Calculated properties

When a neutral As vacancy (site 1 of 3) in In3Al2As5 [C2/m] (30-atom cell) is calculated with r2SCAN+rVV10, the electronic density of states near the Fermi level (within about 0.4 eV) is 0.309 states/eV per atom.
We ran DFT-HSE06 on a neutral vacancy on the N sublattice in RhCaN [#131] (24-atom cell, from the pure elements) (remark: doubtful: it includes the strain energy of another functional's geometry) and found that its formation energy E_f is 3.1 eV.
We ran DFT-PBEsol on Ta2SrBa3O9 [#164] and found that its average high-frequency dielectric constant is 4.460, its directionally averaged long-wavelength refractive index is 2.112 and its refractive index difference ne − no is -0.077.
We ran SevenNet-l3i5 (machine-learned potential) on Ga2WNb5 [#115] and found that its compression modulus is 186 GPa.